Simulation summary

## C4H5FO2 (P21/c)
r2SCAN+rVV10 results
avg. Bader charge (C): 0.54 e
avg. Bader charge (H): 0.19 e
avg. Bader charge (O): -1.22 e
avg. Bader charge (F): -0.68 e

## BaAu2Si2 (I4/mmm)
r2SCAN results
avg. Bader charge (Ba): 1.28 e
avg. Bader charge (Au): -0.73 e
avg. Bader charge (Si): 0.09 e

## RaGa2Se4 (Cccm)
r2SCAN+rVV10 results
avg. Bader charge (Ra): 1.54 e
avg. Bader charge (Ga): 1.08 e
avg. Bader charge (Se): -0.93 e

## Np4Ru7Ge6 (Im-3m)
r2SCAN results
avg. Bader charge (Np): 1.43 e
avg. Bader charge (Ru): -0.53 e
avg. Bader charge (Ge): -0.33 e

## CrCoRuAl (F-43m)
r2SCAN results
avg. Bader charge (Cr): 0.80 e
avg. Bader charge (Co): -0.82 e
avg. Bader charge (Ru): -1.91 e
avg. Bader charge (Al): 1.93 e

## Rb2Pd3P2 (C2)
r2SCAN+rVV10 results
avg. Bader charge (Rb): 0.76 e
avg. Bader charge (Pd): -0.26 e
avg. Bader charge (P): -0.37 e

## Mg3Pd4Si (I4/mmm)
r2SCAN results
avg. Bader charge (Mg): 1.59 e
avg. Bader charge (Pd): -1.26 e
avg. Bader charge (Si): 0.28 e

## MnHC2O3 (P21/c)
r2SCAN results
avg. Bader charge (Mn): 1.58 e
avg. Bader charge (H): 0.62 e
avg. Bader charge (C): 0.87 e
avg. Bader charge (O): -1.31 e

## Sr2LaIrO6 (P21/c)
r2SCAN results
avg. Bader charge (Sr): 1.62 e
avg. Bader charge (La): 2.06 e
avg. Bader charge (Ir): 2.06 e
avg. Bader charge (O): -1.23 e

## NiSnAs (P21/c)
r2SCAN results
avg. Bader charge (Ni): -0.21 e
avg. Bader charge (Sn): 0.57 e
avg. Bader charge (As): -0.36 e

## La12Ni5Al (Immm)
r2SCAN results
avg. Bader charge (La): 0.77 e
avg. Bader charge (Ni): -1.48 e
avg. Bader charge (Al): -1.81 e

## CrFeCoGe (Imm2)
r2SCAN results
avg. Bader charge (Cr): 0.72 e
avg. Bader charge (Fe): -0.17 e
avg. Bader charge (Co): -0.30 e
avg. Bader charge (Ge): -0.26 e

## CoGa4Al (I4/mcm)
r2SCAN results
avg. Bader charge (Co): -1.44 e
avg. Bader charge (Ga): -0.06 e
avg. Bader charge (Al): 1.68 e

## FrCuCm2S4 (Cmcm)
r2SCAN+rVV10 results
avg. Bader charge (Fr): 0.79 e
avg. Bader charge (Cu): 0.47 e
average Bader charge of Cm: 1.83 e
avg. Bader charge (S): -1.23 e

## LiInSn2Cl6 (R3)
r2SCAN+rVV10 results
avg. Bader charge (Li): 0.92 e
avg. Bader charge (In): 0.80 e
avg. Bader charge (Sn): 1.31 e
avg. Bader charge (Cl): -0.72 e

## AgCu4F7 (Imm2)
r2SCAN+U results
avg. Bader charge (Ag): 0.64 e
avg. Bader charge (Cu): 1.11 e
avg. Bader charge (F): -0.73 e